| crystal | system | method | remark | result |
|---|---|---|---|---|
| amorphous SiO2 surface with an OH density of 4.1 nm⁻² | reaction O-[C3H9Si]* + InCp → O-In* + [C3H9Si]C5H5 (InCp = (cyclopentadienyl)indium) at a full inhibitor layer of (dimethylamino)trimethylsilane (bound by SiMe3(NMe2) + H* → SiC3H9* + C2H7N; 2.8 per nm²), less one molecule per cell,, 1.45 nm² surface unit cell | r²SCAN+rVV10 | one patch of a glass that a learned potential made; the slab has a lower form | Bader charge of the reacting O atom at the transition state -1.61 e; Bader charge of the reacting Si atom at the transition state 2.82 e; Bader charge of the reacting In atom at the transition state 0.74 e; Bader charge of the reacting C atom at the transition state -0.32 e |
| amorphous Al2O3 surface with an OH density of 7.2 nm⁻² | reaction O-H* + Hf(NMe2)4 → O-Hf(NMe2)3* + HNMe2 (Hf(NMe2)4 = tetrakis(dimethylamido)hafnium) at a full inhibitor layer of bis(dimethylamino)dimethylsilane (bound by SiMe2(NMe2)2 + H* → SiC4H12N* + C2H7N; 1.8 per nm²), less one molecule per cell,, 1.11 nm² surface unit cell | r²SCAN+rVV10 | one patch of a glass that a learned potential made; the slab has a lower form | Bader charge of the reacting O atom at the transition state -1.48 e; Bader charge of the reacting H atom at the transition state 0.59 e; Bader charge of the reacting Hf atom at the transition state 2.50 e; Bader charge of the reacting N atom at the transition state -1.25 e |